DFT results

Calculations on an O atom (bonded to 3 In at 2.04 to 2.15 Å) in low-density amorphous InGaZnO₄ (5.24 g/cm³) (defect-free, melt-quenched sample 8) with HSE06 on r²SCAN geometries (remark: such values missed their lab check; a learned potential made the glass) yield a NQCC C_Q for ¹⁷O of 5.48 MHz. With r2SCAN, we obtain for an O atom (bonded to 2 In and 1 Zn; 3.47 Å from the defect) at an O vacancy holding one H (charge -1; as H on metal; the missing O was bonded to 1 In, 1 Ga and 2 Zn; nearest metals In at 1.8 Å, Zn at 2.0 Å, Zn at 2.3 Å, Ga at 2.7 Å and Ga at 3.5 Å) in In-Ga-Zn oxide (amorphous, 2:1:1 metal atomic ratio) (remark: such values missed their lab check; a learned potential made the glass; it may ionize in a larger cell; metals trap two of the electrons, and in HSE06 such forms are almost never as stable as charge +1) a NQCC C_Q for ¹⁷O of 4.43 MHz and an EFG tensor asymmetry of 0.11. Calculations on an O atom (bonded to 2 Ga and 1 Zn; 1.90 Å from the defect) at interstitial H (charge +1; as a hydroxyl; nearest metals Ga at 2.3 Å, Ga at 2.4 Å, Ga at 2.5 Å, Ga at 2.5 Å and Ga at 3.1 Å) in gallium zinc oxide (amorphous, 5 Ga per 1 Zn) with r2SCAN (remark: such values missed their lab check; a learned potential made the glass) yield a NQCC C_Q for ¹⁷O of -4.56 MHz and an EFG tensor asymmetry of 0.34. With r2SCAN, we obtain for an O atom (bonded to 3 Ga; 2.85 Å from the defect) at an O vacancy (charge +2; the missing O was bonded to 1 In and 3 Ga; nearest metals Ga at 2.2 Å, In at 2.3 Å, Ga at 2.5 Å, Ga at 2.6 Å and Ga at 3.0 Å) in In-Ga-Zn oxide (amorphous, 1:3:2 metal atomic ratio) (remark: such values missed their lab check; a learned potential made the glass) a NQCC C_Q for ¹⁷O of 6.12 MHz and an EFG tensor asymmetry of 0.29.